compound	symmetry	case	theory	calculated E_gap [eV]
Sn₃Se₂Te	C2/c, no. 15	on the lattice of Pb3Se2Te	GGA-PBEsol	0.00